formula, symmetry, system, method, result
ZrV2N, P4/nmm, -, GGA-PBEsol, D(E) averaged from about 0.2 eV below to about 0.2 eV above EF 0.835 states/eV per atom; arithmetic mean of the Voigt and Reuss shear moduli 72.62 GPa; Hill-averaged Young's modulus 196.2 GPa; elastic modulus C11 357.0 GPa; elastic modulus C12 198.2 GPa; elastic modulus C13 127.3 GPa
Cd5HgSe4Te2, "P3m1, no. 156", -, HSE, effective mass of electrons 0.08 m_0
Fe8Co2AlSn, "I4/mmm, no. 139", -, r2SCAN+rVV10, net spin moment 2.03 Bohr magnetons per atom
ordered WS1.5Te0.5, "P3m1, no. 156", [11-20] axis strained uniaxially by -2%, rev-vdW-DF2, calculated VBM–CBM gap 0.60 eV
Si3Ge2Sn, I-4m2, -, GFN1-xTB (tight binding), elastic modulus C44 37.42 GPa; Poisson's ratio from the Hill-averaged bulk and shear moduli 0.312; Vickers hardness predicted by an empirical model 5.046 GPa; vL (polycrystal) 5.524 km/s; transverse acoustic velocity vT in polycrystalline form 2.889 km/s; Debye temperature derived from elastic moduli 333.3 K
BaSr2CaSe4, "P2/m, no. 10", -, r²SCAN, cell volume per atom 31.2 Å³ per atom
Ti2Se, "P63/mmc, no. 194", -1.2% isotropic strain within the (0001) plane, SevenNet-l3i5 (machine-learned potential), minimum optical phonon frequency ω_min at the Γ point (imaginary modes negative) 84.03 cm-1
Ga2Y3N5, R3m, -, MACE-MPA-0 (machine-learned potential), elastic modulus C44 14.26 GPa; Poisson's ratio from the Hill-averaged bulk and shear moduli 0.385; vL (polycrystal) 5.166 km/s; transverse acoustic velocity vT in polycrystalline form 2.233 km/s; Debye temperature derived from elastic moduli 297.9 K